Simulation summary

Sr2WMoO6 (space group Fm-3m) by r2SCAN => D(E) averaged from about 0.2 eV below to about 0.2 eV above EF 0.185 states/eV per atom, spin polarisation near the Fermi level -49.39 %, largest local magnetic moment (spin contribution) 1.245 μB
tetragonal Sb2S (space group #129), in the Sb2Se lattice by PBE+D3(BJ) => D(E) averaged from about 0.2 eV below to about 0.2 eV above EF 0.544 states/eV per atom
trigonal Al2TiScO6 (space group #164) by rSCAN => D(E) averaged from about 0.2 eV below to about 0.2 eV above EF 0.161 states/eV per atom, spin polarisation near the Fermi level 100 %, largest local magnetic moment (spin contribution) 0.869 μB
LuTiSeO6 (space group P312) by PBE (remark: doubtful: the average over energy may be far from the value at the Fermi level itself, and can even change the other way) => D(E) averaged from about 0.2 eV below to about 0.2 eV above EF 0.499 states/eV per atom
PdPt2 (space group Immm) by PBEsol => D(E) averaged from about 0.2 eV below to about 0.2 eV above EF 1.839 states/eV per atom, ⟨vF⟩ 3.264 10⁵ m/s
orthorhombic Ag3Sb (space group #25) by r2SCAN => D(E) averaged from about 0.2 eV below to about 0.2 eV above EF 0.284 states/eV per atom, ⟨vF⟩ 8.805 10⁵ m/s
tetragonal PbRuBa2O6 (space group #123), +3.6% [100] uniaxial strain, lateral dimensions fixed by PBEsol => D(E) averaged from about 0.2 eV below to about 0.2 eV above EF 0.166 states/eV per atom, spin polarisation near the Fermi level -10.03 %, largest local magnetic moment (spin contribution) 1.916 μB, uniaxial stress σ (positive in tension) 7.453 GPa
Ag2Cu2PF (space group P4mm), at 20 GPa by r2SCAN => D(E) averaged from about 0.2 eV below to about 0.2 eV above EF 0.205 states/eV per atom
AgRu3 (space group Pm-3m), on the lattice of Ru3Rh by PBE+D3(BJ) => D(E) averaged from about 0.2 eV below to about 0.2 eV above EF 1.353 states/eV per atom, ⟨vF⟩ 3.711 10⁵ m/s, spin polarisation near the Fermi level 20.02 %, largest local magnetic moment (spin contribution) 0.455 μB
TiCuSb (space group P63/mmc), on the lattice of TiCuBi by PBE (remark: doubtful) => D(E) averaged from about 0.2 eV below to about 0.2 eV above EF 1.321 states/eV per atom, largest local magnetic moment (spin contribution) 0.001 μB, spin polarisation near the Fermi level 16.32 %
V2Se5 (space group I4/mmm), at 3 GPa by LAK => D(E) averaged from about 0.2 eV below to about 0.2 eV above EF 0.637 states/eV per atom
orthorhombic CdCa2Ge (space group #69), +2% axial strain in the [001] direction by PBE+D3(BJ) => D(E) averaged from about 0.2 eV below to about 0.2 eV above EF 0.347 states/eV per atom
orthorhombic Ni5PdFeMn (space group #38), biaxial ε∥ = -3%, (001) plane by PBE => D(E) averaged from about 0.2 eV below to about 0.2 eV above EF 0.720 states/eV per atom, spin polarisation near the Fermi level -42.94 %, largest local magnetic moment (spin contribution) 3.401 μB, energy difference ΔE with respect to the unstrained lattice 18.32 meV per atom, mean biaxial stress (tension positive) -8.734 GPa
orthorhombic NbTaN2 (space group #44), +3% [001] uniaxial strain, lateral dimensions fixed by SCAN (remark: doubtful) => D(E) averaged from about 0.2 eV below to about 0.2 eV above EF 0.045 states/eV per atom
tetragonal PbSn3In4 (space group #121) by RPBE => D(E) averaged from about 0.2 eV below to about 0.2 eV above EF 0.581 states/eV per atom
RuMoN2 (space group R-3m), at 6 GPa by r2SCAN => D(E) averaged from about 0.2 eV below to about 0.2 eV above EF 0.707 states/eV per atom, ⟨vF⟩ 4.529 10⁵ m/s
SbNbTe4, sheet, +2% uniaxial strain in its plane, at right angles to a shortest lattice vector by PBEsol => D(E) averaged from about 0.2 eV below to about 0.2 eV above EF 0.664 states/eV per atom, energy difference ΔE with respect to the unstrained lattice 1.798 meV per atom, uniaxial stress (tension positive) 0.722 N/m
WMoSe6 (space group P4/mmm) by LDA (remark: doubtful) => D(E) averaged from about 0.2 eV below to about 0.2 eV above EF 0.679 states/eV per atom
D022 tantalum trialuminide (space group #139), +1% axial strain in the [001] direction by vdW-DF-C09 => D(E) averaged from about 0.2 eV below to about 0.2 eV above EF 0.158 states/eV per atom, ⟨vF⟩ 3.470 10⁵ m/s, energy difference ΔE with respect to the unstrained lattice 1.305 meV per atom, uniaxial stress σ (positive in tension) 2.620 GPa
rhombohedral tungsten monocarbide (space group #160), biaxial ε∥ = -3.6%, (0001) plane by vdW-DF-C09 => D(E) averaged from about 0.2 eV below to about 0.2 eV above EF 0.359 states/eV per atom, ⟨vF⟩ 4.539 10⁵ m/s, energy difference ΔE with respect to the unstrained lattice 64.08 meV per atom, mean biaxial stress (tension positive) -29.52 GPa
layered TiLiO2 by rev-vdW-DF2 => D(E) averaged from about 0.2 eV below to about 0.2 eV above EF 0.428 states/eV per atom, ⟨vF⟩ 3.597 10⁵ m/s
Al (space group Fm-3m) by r2SCAN => D(E) averaged from about 0.2 eV below to about 0.2 eV above EF 0.358 states/eV per atom
orthorhombic PtIrGe2 (space group #26), (010) plane strained biaxially by -3.6%, remaining dimensions unchanged by PBEsol => D(E) averaged from about 0.2 eV below to about 0.2 eV above EF 0.150 states/eV per atom
SnTe (space group Fm-3m), on the lattice of GeTe by PBE (remark: doubtful) => D(E) averaged from about 0.2 eV below to about 0.2 eV above EF 0.046 states/eV per atom
rhombohedral Al2Cu4Ni (space group #160), biaxial ε∥ = +2.25%, (0001) plane by PBE => D(E) averaged from about 0.2 eV below to about 0.2 eV above EF 0.386 states/eV per atom, energy difference ΔE with respect to the unstrained lattice 8.199 meV per atom, mean biaxial stress (tension positive) 4.451 GPa
MnP-type palladium monosilicide by LDA => D(E) averaged from about 0.2 eV below to about 0.2 eV above EF 0.271 states/eV per atom
orthorhombic AlGaTi2 (space group #65), biaxial ε∥ = -0.75%, (100) plane by LDA => D(E) averaged from about 0.2 eV below to about 0.2 eV above EF 0.843 states/eV per atom, ⟨vF⟩ 3.206 10⁵ m/s
orthorhombic RhRu2YSi2 (space group #65), shear strain of +3.38% between the [100] and [001] directions by LDA => D(E) averaged from about 0.2 eV below to about 0.2 eV above EF 0.662 states/eV per atom
L12 Pt3Sc (space group #221) by r2SCAN => D(E) averaged from about 0.2 eV below to about 0.2 eV above EF 0.665 states/eV per atom, ⟨vF⟩ 4.062 10⁵ m/s
inverse perovskite InSc3N, (001) plane strained biaxially by -4.5%, remaining dimensions unchanged by r2SCAN+SOC => D(E) averaged from about 0.2 eV below to about 0.2 eV above EF 0.409 states/eV per atom
hexagonal Ir3Ti3GeSi2 (space group #174), (0001) plane strained biaxially by +2%, remaining dimensions unchanged by PBE => D(E) averaged from about 0.2 eV below to about 0.2 eV above EF 0.824 states/eV per atom
tetragonal InMgLa6C2 (space group #123) by PBEsol => D(E) averaged from about 0.2 eV below to about 0.2 eV above EF 1.101 states/eV per atom